Calculated properties

We ran PET-OMat-S (machine-learned potential) on Al₅Ni₂Co₂Ru (#38) and found that its atomic volume is 12.2 Å³/atom.